Simulation summary

With r²SCAN, we obtain for GdYAl4 in F-43m, No. 216 a formation energy of -0.57 eV per atom.
With r²SCAN, we obtain for an isolated Ga impurity in Pt15GaB16 in Cm, No. 8 a heat of solution of the dopant of 0.61 eV, a heat of solution of the dopant at saturation of 1.65 eV, a change of volume by one atom of the dopant of -0.4 Å³ and a binding energy of the dopant with a vacancy of 0.82 eV.
Calculations on Cu2MgSn3S8 in R-3m, No. 166 with r2SCAN+rVV10 yield a density of 4.52 g/cm³, an energy above competing phases of -24 meV/atom and a cohesive energy of 3.90 eV/atom. In experiments on Cu2MgSn3S8 (cubic, Fd-3m), the density is 4.49 g/cm³ (powder, calculated from lattice parameters, X-ray).
Calculations on a neutral Se vacancy in InAsSe in Pnma (Se-rich) with r2SCAN+rVV10 yield a formation energy of 1.80 eV.
Calculations on dysprosium oxide (Dy2O3) in P-3m1, No. 164 with r²SCAN yield a bulk modulus of 158 GPa. Experiment gives Dy2O3 (Ia-3) a bulk modulus of 150 GPa (293 K).
Calculations on the (100) surface plane of spinel cadmium aluminate with r²SCAN yield a surface energy of 1.45 J/m².
With r2SCAN+rVV10, we obtain for SrAc5Se8 in I-4, No. 82 a density of 7.55 g/cm³, an energy above competing phases of 5 meV/atom, a cohesive energy of 5.41 eV/atom and a states at Fermi level of 0.52 per eV per atom.
With r²SCAN, we obtain for NbPd2Pt in Pmmn, No. 59 a magnetic moment of 0.00 μB per atom.